Computed values

a-InGaZnO4 (low density, 5.53 g/cc), Zn atom (bonded to 4 O at 1.93 to 2.08 Å), non-defective cell, melt-quench realization 6 | r2SCAN (remark: such values missed their lab check; a learned potential made the glass; the sign means little, as η is near 1) | ⁶⁷Zn quadrupolar coupling constant C_Q: 21.1 MHz | quadrupolar asymmetry parameter η_Q: 0.97
Sn2Li5 [R-3m, no. 166], at the r2SCAN equilibrium geometry | HSE06 + Boltzmann transport with a constant relaxation time (remark: the same calculation in r2SCAN missed its lab check on Hall coefficients for a constant mean free path) | ordinary low-field Hall coefficient R_H for B ∥ a at 295 K (negative for electrons): 4.21 ×10⁻¹⁰ m³/C | initial slope dρ_H/dB of the ordinary Hall resistivity at 295 K for B ∥ c (negative if electron-like): 3.50 ×10⁻¹⁰ m³/C | low-field ordinary Hall constant at 295 K, averaged over field directions (positive if hole-like): 3.97 ×10⁻¹⁰ m³/C
AlIr [Pm-3m, no. 221], F incorporated on the Ir sublattice (F_Ir) | r2SCAN | defect relaxation volume (216-site supercell): -1.7 Å³ | nearest defect atom–Al distance: 2.00 Å | F defect-atom offset from the site center, Δr: 0.52 Å | Bader charge of the F defect atom: -1.01 e
Cl/TiN(100) adlayer system with atomic Cl on the mixed N/Ti termination, 1.07 nm² surface supercell | rev-vdW-DF2 (remark: a forced packing, past saturation) | work function of the adsorbate-covered surface at 13.0 per nm²: 5.79 eV | mean Bader partial charge summed over each adsorbate, at 13.0 adsorbates per square nanometer: -0.44 e | work function of the adsorbate-covered surface at 14.9 per nm²: 5.52 eV | mean Bader partial charge summed over each adsorbate, at 14.9 adsorbates per square nanometer: -0.40 e
dissociative attachment (e + CCl → C + Cl⁻, gas phase) | PBE0-D3(BJ)//ωB97X-D3(BJ) (remark: not checked against measurements) | thermochemical threshold E_th(0 K): 0.79 eV
clean (0001) facet of Ru, bis(diethylamino)silane adsorbed on a full inhibitor layer of (dimethylamino)trimethylsilane (bound by SiMe3(NMe2) → SiC5H14N* + ½ H2; 1.9 per nm²), less one molecule per cell,, 1.57 nm² surface unit cell | rev-vdW-DF2//r²SCAN+rVV10 (remark: not checked against measurements; the inhibitors move aside, over an unknown barrier) | E_ads of the molecule (negative = bound): -3.29 eV
electron-induced dipolar dissociation (DD) of an isolated BF molecule into B⁺ and F⁻ | PBE0-D3(BJ)//ωB97X-D3(BJ) (remark: not checked against measurements) | thermochemical threshold E_th(0 K): 13.10 eV
gas-phase reaction SiH3(CF3) → SiH3 + CF3 | a collision-limit estimate on ωB97M-V//PBE0-D3(BJ) (remark: not checked against measurements) | upper bound on log10(k∞/s⁻¹) at 200 °C: -21.5 | upper bound on log10(k∞/s⁻¹) at 300 °C: -14.6 | upper bound on log10(k∞/s⁻¹) at 400 °C: -9.7
aluminum [Fm-3m, no. 225], Mn substituting for Al at the (111) coherent twin boundary | r2SCAN (remark: not checked against measurements; the reference site may not be converged) | ΔE_seg (site adjacent to the fault plane, nearest position, negative = segregation favored): 0.022 eV | segregation energy at the lowest-energy site near the fault (negative = bound): 0.019 eV
HfO2 on SiO2 (both amorphous), Si atom (bonded to 4 O at 1.60 to 1.65 Å; 3.4 Å from the defect's centre; 2.3 Å into the amorphous SiO2 from the interface) at interstitial H (charge +1; 2.1 Å into the amorphous SiO2 from the interface) in a stack | PBEsol ΔSCF on HSE06 geometries (remark: atoms' shifts narrowly missed their lab check; one small model of the interface; the frozen core made Si's shifts 12% too large in test molecules) | ΔE_B^final(Si 2p), screening term only, vs. the same atom without the defect: 0.03 eV
rhombohedral aluminum fluoride, Sb incorporated on the Al sublattice (Sb_Al) | r2SCAN | distance between Sb and its nearest neighbor F in the +2 charge state: 1.89 Å | off-center displacement of Sb (charge state +2): 0.00 Å | distance between Sb and its nearest neighbor F in the 0 charge state: 2.11 Å | off-center displacement of Sb (charge state 0): 0.14 Å | distance between Sb and its nearest neighbor F in the -2 charge state: 2.03 Å | off-center displacement of Sb (charge state -2): 0.89 Å
the gas-phase ion-pair formation e⁻ + CF3CH2CH3 → CH3CHCF3⁺ + H⁻ + e⁻, parent molecule: 1,1,1-trifluoropropane | ωB97M-V//ωB97X-D3(BJ) (remark: not checked against measurements) | thermochemical threshold E_th(0 K): 12.27 eV